Calculated properties

| Formula | Symmetry | System | observed | Functional | Remark | EA [eV] |
|---|---|---|---|---|---|---|
| CuCrO2 | R-3m | (01-15) surface, ending in half a plane of Cu over CrO2, from the bulk band edges | - | hybrid DFT (HSE06) | - | 2.1 |
| ordered ZnGe₀.₅Si₀.₅N₂(101̄) | P2₁, No. 4 | outermost layer N (out of ZnN), subsurface Zn (out of ZnN) and Zn, from the bulk band edges | - | DFT (r2SCAN) | - | 3.5 |
| Rb₃BiSe₃(210) | P2₁3, No. 198 | outermost layer Bi, subsurface Rb, from the bulk band edges | - | r2SCAN+rVV10 | - | 1.9 |
| LaTaON₂ (lanthanum tantalum oxynitride) | Fmmm, No. 69 | (110) surface plane, outermost layer ON, subsurface La₂Ta₂N₂, from the bulk band edges | - | DFT (r2SCAN) | - | 3.7 |
| 4H-SiC | P63mc | (11-20) surface, ending in SiC over SiC, from the bulk band edges | SiC (4H, P63mc): electron affinity 3.7 eV (approximate) | hybrid DFT (HSE06) | - | 3.3 |
| C₄H₆MnO₆(001) | P2₁2₁2₁, No. 19 | outermost layer H (out of H₃O₂), subsurface H₂O₂ (out of H₃O₂) and MnO, from the bulk band edges | - | r2SCAN+U+rVV10 | - | 1.4 |
| SmH3 | P-3c1 | (0001) surface, ending in 3 H over H, from the bulk band edges | - | hybrid DFT (HSE06) | 4f levels left out | 4.3 |
| LiLa₂IrO₆(001) | P2₁/c, No. 14 | outermost layer 2 O, subsurface LiIr, from the bulk band edges | - | DFT (r2SCAN) | - | 5.6 |